At the DFT-r2SCAN level, a neutral Ir vacancy in Cr2Ir in Fd-3m (24-atom cell) shows a mean outward shift of the defect site's first shell of neighbours of -0.018 Å and a largest shift of a host atom of 0.034 Å. At the DFT-r2SCAN level, a (100) slab of BaAl2Sn2 in I4/mmm (9.3 Å thick film) (remark: doubtful) shows a density of states within about 0.2 eV of the Fermi level of 0.431 states/eV per atom. At the DFT-HSE06 level, a V_Ti^{×} center in Ti6PdAu in Pm-3 (32-atom supercell) shows a density of states within about 0.4 eV of the Fermi level of 0.794 states/eV per atom. According to DFT-r2SCAN, a (100) slab of WRh3 in Pmmn (10.8 Å thick film) has a work function of 5.09 eV. At the MACE-MPA-0 (machine-learned potential) level, Ru3OsP2O10 in C2/m shows a highest zone-centre vibration of the computed cell of 904.1 cm⁻¹ and an energy of mixing from Os2PO5 and Ru2PO5 in the I41/amd structure of -3.988 meV/atom. At the SevenNet-0 (machine-learned potential) level, a (110) slab of Ga8Sn in I4/mmm (18.4 Å thick film) shows a surface energy of 0.33 J/m². At the DFT (LDA) level, an O_i^{×} center in AuSnSb2 in I-42d (supercell size: 32 atoms, reference: pure elements) (remark: doubtful: it includes the strain energy of another functional's geometry) shows a formation energy of -1.44 eV. At the mBEEF level, the (110) surface of MgZr2Mo in P4/mmm (7.2 Å film) shows a work function of 4.07 eV. At the DFT-r2SCAN level, NiOsAl4B4 in P4/m shows a density of 6.597 g/cm³, a mean distance to the nearest neighbour of 2.066 Å, a lattice constant a of 5.590 Å, a lattice constant c of 3.223 Å, a mean distance from Ni to its 4 nearest neighbours of 2.252 Å and a mean distance from Os to its 4 nearest neighbours of 2.284 Å. At the BLYP+D3(BJ) level, F substituting for O (site 1 of 3) in SrGa2O4 in Ama2 (1 in 24) (remark: doubtful: it includes the strain energy of another functional's geometry) shows a substitution energy of 0.96 eV. At the OFR2 level, a Cl_Se center in TaW3S6Se2 in Pmm2 (1/4 substitution) shows a density of states within about 0.4 eV of the Fermi level of 0.168 states/eV per atom. According to r2SCAN-L, a Pb_Mg center (13-fold site) in Mg2Hf2Pt3 in R3m (1/8 substitution) (remark: doubtful: it includes the strain energy of another functional's geometry) has a substitution energy of 1.59 eV. At the mBEEF level, Si substituting for As (site 3 of 4) in Hf2Zr2Ni3As8 in P-4m2 (12.5% Si) shows a density of states within about 0.4 eV of the Fermi level of 0.456 states/eV per atom. According to r2SCAN+D3(BJ)+SOC, a Cl_S center (site 7 of 10) in Ta3S5 in P1 (1/20 substitution) (remark: doubtful: it includes the strain energy of another functional's geometry) has a substitution energy of 0.45 eV. At the r2SCAN+SOC level, a (100) slab of VIr5 in Cmmm (7.6 Å thick film) shows a density of states within about 0.2 eV of the Fermi level of 1.047 states/eV per atom. According to DFT (LDA), a sheet of MnNi2S6 in C2/m (2 layers) has a net magnetic moment of 0.32 μB per atom. At the DFT-PBEsol level, a Nb_Cr center in CrMn2Ni in Fm-3m (1/8 substitution) (remark: doubtful) shows a lattice constant a of 5.679 Å, a mean distance from the doped site to its 8 nearest neighbours of 2.516 Å and a change in volume per atom of 1.883 %. At the mBEEF level, a neutral Si vacancy in Sc4Ga3Si in Pmm2 (32-atom cell, from the pure elements) (remark: doubtful: it includes the strain energy of another functional's geometry) shows a formation energy of 2.61 eV. At the DFT-HSE06 level, an Ag_Mg center in MgZnSiO4 in Pmc21 (1/4 substitution) shows a calculated widest gap near the Fermi level of 2.408 eV, a calculated gap between filled and empty levels of 1.678 eV, a net spin moment of the cell of 1 μB and a largest spin moment on one atom of 0.469 μB. According to AM05, a Mn_Mo center (site 1 of 3) in ordered W0.125Mo0.875 in R-3m (1/28 substitution) (remark: doubtful: it includes the strain energy of another functional's geometry) has a substitution energy of 0.63 eV. According to DFT-r2SCAN, a (110) slab of Zr2VN2 in C2/m (12.3 Å thick film) has a work function of 2.87 eV. According to DFT-PBEsol, a Vac_O^{×} center (site 3 of 3) in ScVP2O8 in C2/m (36-atom supercell) has a net spin moment of the cell of 6 μB and a largest spin moment on one atom of 1.581 μB. At the SOGGA level, Co substituting for Ni in Ni2GaSi in P4/mmm (1 in 16) shows a density of states within about 0.4 eV of the Fermi level of 0.301 states/eV per atom. According to r2SCAN+D3(BJ), AlTeBr in P-1 has a calculated band gap of 2.35 eV.